Simulation summary

Within HSE06 on r2SCAN geometries, interstitially incorporated Nb in amorphous InGaZnO4 (Fermi level at the middle of the band gap) (remark: not checked against measurements; a learned potential made the glass; the cell was lower at charge +4, which isn't counted) is found to have a most stable charge state of 5 e.